First-principles data

1. ordered Si₀.₅Sn₀.₅ (#186), +1% (0001) biaxial strain: r2SCAN meta-GGA lowest optical phonon at the zone centre (negative if imaginary) 52.67 cm⁻¹
2. krypton (Kr) (#194): DFT-LDA lowest optical phonon at the zone centre (negative if imaginary) 30.15 cm⁻¹
3. Ti₄Si₂CN (#164): GGA-PBEsol lowest optical phonon at the zone centre (negative if imaginary) 123.2 cm⁻¹
4. Au2CuSn (P4/mmm): GGA-PBEsol lowest optical phonon at the zone centre (negative if imaginary) 23.42 cm⁻¹
5. KMg4Bi3 (R-3m): MACE-MPA-0 (machine-learned potential) lowest optical phonon at the zone centre (negative if imaginary) 29.69 cm⁻¹
6. CoPt₆Ni (#123): GGA-PBEsol lowest optical phonon at the zone centre (negative if imaginary) 82.82 cm⁻¹
7. Pb₃CdTe₄ (#166): PET-OMAD-S (machine-learned potential) lowest optical phonon at the zone centre (negative if imaginary) 38.22 cm⁻¹
8. Cu₂ZnHfS₄ (#31): PET-OMat-S+D3(BJ) (machine-learned potential) lowest optical phonon at the zone centre (negative if imaginary) 42.37 cm⁻¹
9. C₈H₈Br₄ (#14), at 1 gigapascals: rVV10 lowest optical phonon at the zone centre (negative if imaginary) 33.41 cm⁻¹
10. Ba₆Mo₂N₆O (#148): r2SCAN meta-GGA lowest optical phonon at the zone centre (negative if imaginary) 53.32 cm⁻¹
11. C₁₀H₈Br₂F₂N₂Pd (#2): rVV10 lowest optical phonon at the zone centre (negative if imaginary) 43.88 cm⁻¹
12. FePd6Cu (P4/mmm): GGA-PBEsol lowest optical phonon at the zone centre (negative if imaginary) 105.5 cm⁻¹
13. V₂Al (#139): GGA-PBEsol lowest optical phonon at the zone centre (negative if imaginary) 271.0 cm⁻¹
14. URuGa₅ (#123): PET-OMat-S (machine-learned potential) (remark: not the ground state) lowest optical phonon at the zone centre (negative if imaginary) 92.04 cm⁻¹
15. LaIr₂Zn₂ (#139): HSE06 hybrid DFT lowest optical phonon at the zone centre (negative if imaginary) 29.47 cm⁻¹
16. C₉H₇As₃ (#2), at 1 gigapascals: MACE-MPA-0+D3(BJ) (machine-learned potential) lowest optical phonon at the zone centre (negative if imaginary) 29.38 cm⁻¹
17. TiAg₃ (#129): PET-MAD-S 1.6 (machine-learned potential) lowest optical phonon at the zone centre (negative if imaginary) 50.40 cm⁻¹
18. Y2ScInN (P4/mmm): GGA-PBEsol lowest optical phonon at the zone centre (negative if imaginary) 113.2 cm⁻¹
19. NaBeAs (#194), +2% (10-10) biaxial strain: GGA-PBEsol lowest optical phonon at the zone centre (negative if imaginary) 60.33 cm⁻¹
20. Ir2Cu4Al9 (P-3m1): SevenNet-0 (machine-learned potential) lowest optical phonon at the zone centre (negative if imaginary) 31.09 cm⁻¹
21. AuCrS₂ (#13): PET-OMat-S (machine-learned potential) (remark: not the ground state) lowest optical phonon at the zone centre (negative if imaginary) 52.07 cm⁻¹
22. MnRh₅Co₂ (#139): MACE-MPA-0 (machine-learned potential) lowest optical phonon at the zone centre (negative if imaginary) 115.7 cm⁻¹
23. Bi₆Se₅ (#12): r2SCAN meta-GGA lowest optical phonon at the zone centre (negative if imaginary) -87.52 cm⁻¹
24. HfRhGa (#62): GGA-PBEsol lowest optical phonon at the zone centre (negative if imaginary) 57.49 cm⁻¹